PBEsol+SOC predicts that LaMnPb (P4/nmm) (remark: not the ground state) has a net moment of 1.24 μB/atom.
PBEsol+U gives tetragonal NdFeSi3 (#107) a net moment of 0.66 μB/atom.
DFT-r2SCAN gives orthorhombic nickel(II) oxide (NiO) (#63) a net moment of 0.00 μB/atom.
WC predicts that tetragonal ZrCrAu8 (#83) has a net moment of 0.34 μB/atom.
PBEsol+SOC predicts that tetragonal TiNi6Cd (#123) has a net moment of 0.13 μB/atom.
DFT-HSE06 gives Fe5Ga (C2/m) (+1.6% uniaxial strain along [010]) a net moment of 2.34 μB/atom.
DFT-PBEsol predicts that cubic Mn2RuSi (#216) (remark: doubtful) has a net moment of 0.50 μB/atom.
AM05 predicts that cubic Ni3In (#221) (under uniaxial strain of +2.4% in the [001] direction, other dimensions fixed) has a net moment of 0.18 μB/atom.